Simulation summary

Within mBEEF, Al1 As1 Ga1 Sb1 (space group P3m1, trigonal) (-3.6% biaxial strain in the (0001) plane) is found to have a cell volume per atom of 24.4 Å³ per atom.

Be1 S4 Zn3 (space group I-42m, tetragonal) was studied in DFT-r2SCAN, where its cell volume per atom equals 18.1 Å³ per atom.

Within DFT-r2SCAN, O6 Sr2 Ti1 Zr1 (space group C2/m, monoclinic) (-1.6% biaxial strain in the (001) plane) is found to have a cell volume per atom of 12.7 Å³ per atom.

Within DFT-r2SCAN, Rb1 Rh1 S2 (space group R-3m, rhombohedral) is found to have a cell volume per atom of 21.1 Å³ per atom.

Si7 Sn5 (space group Cm, monoclinic) (at 1.5 GPa) was studied in DFT (LDA), where its cell volume per atom equals 25.6 Å³ per atom.

SbSeBr (antimony selenide bromide) (space group P3m1, trigonal) was studied in r²SCAN+D3(BJ), where its cell volume per atom equals 29.9 Å³ per atom.

Within r²SCAN+rVV10, Ge3 Se12 Si1 Sn4 (space group P1, triclinic) is found to have a cell volume per atom of 27.4 Å³ per atom.

B4N2PAs (space group R3m) (-0.5% uniaxial strain along [0001]) was studied in DFT-HSE06, where its cell volume per atom equals 9.1 Å³ per atom.